Calculated properties

| Compound | Symmetry | Functional | Result |
|---|---|---|---|
| monoclinic FeLi₄NiO₆ | C2, monoclinic | r2SCAN+U | average partial charge on lithium by Bader partitioning 0.90 e; average partial charge on nickel by Bader partitioning 1.53 e; average partial charge on iron by Bader partitioning 1.82 e; average partial charge on oxygen by Bader partitioning -1.16 e |
| ZrTe | P4/nmm | r2SCAN+rVV10 | average partial charge on zirconium by Bader partitioning 1.09 e; average partial charge on tellurium by Bader partitioning -1.09 e |
| monoclinic Ba₃Mg₂Sb₄ | C2/m, monoclinic | r2SCAN+rVV10 | average partial charge on barium by Bader partitioning 1.31 e; average partial charge on magnesium by Bader partitioning 1.51 e; average partial charge on antimony by Bader partitioning -1.74 e |
| tetragonal InMn₂Zr₃ | P4/mmm, tetragonal | r²SCAN | average partial charge on zirconium by Bader partitioning 0.82 e; average partial charge on manganese by Bader partitioning -0.78 e; average partial charge on indium by Bader partitioning -0.90 e |
| orthorhombic Co₅Cr₃ | Cmmm, orthorhombic | r²SCAN | average partial charge on chromium by Bader partitioning 0.53 e; average partial charge on cobalt by Bader partitioning -0.32 e |
| B2 BeCo | - | r²SCAN | average partial charge on cobalt by Bader partitioning -1.56 e; average partial charge on beryllium by Bader partitioning 1.56 e |
| Sr3Mg2Au3In | Amm2 | r²SCAN | average partial charge on strontium by Bader partitioning 1.34 e; average partial charge on magnesium by Bader partitioning 1.27 e; average partial charge on gold by Bader partitioning -2.05 e; average partial charge on indium by Bader partitioning -0.41 e |
| triclinic C₂₃H₃₄O₃ | P1, triclinic | r2SCAN+rVV10 | average partial charge on carbon by Bader partitioning 0.11 e; average partial charge on hydrogen by Bader partitioning 0.03 e; average partial charge on oxygen by Bader partitioning -1.19 e |
| RuOF3 | P212121 | r²SCAN | average partial charge on ruthenium by Bader partitioning 2.37 e; average partial charge on oxygen by Bader partitioning -0.74 e; average partial charge on fluorine by Bader partitioning -0.55 e |
| hexagonal GeO₆RaTe | P-6c2, hexagonal | r²SCAN | average partial charge on radium by Bader partitioning 1.74 e; average partial charge on germanium by Bader partitioning 2.52 e; average partial charge on tellurium by Bader partitioning 3.40 e; average partial charge on oxygen by Bader partitioning -1.28 e |
| orthorhombic O₈RhSr₄Ta | Cmmm, orthorhombic | r²SCAN | average partial charge on strontium by Bader partitioning 1.60 e; average partial charge on rhodium by Bader partitioning 1.39 e; average partial charge on tantalum by Bader partitioning 2.92 e; average partial charge on oxygen by Bader partitioning -1.34 e |
| hexagonal Ca₃EuPt₂Si₆ | P6/mmm, hexagonal | r²SCAN | average partial charge on calcium by Bader partitioning 1.44 e; average partial charge on europium by Bader partitioning 1.32 e; average partial charge on platinum by Bader partitioning -1.80 e; average partial charge on silicon by Bader partitioning -0.34 e |